Computed values

- TiCoNiAl in P4/nmm, tetragonal: HISS calculated energy gap 0.0 eV
- RbKC$_{2}$ in Pmmn, orthorhombic: HSE06 mean atomic volume 26 A^3/atom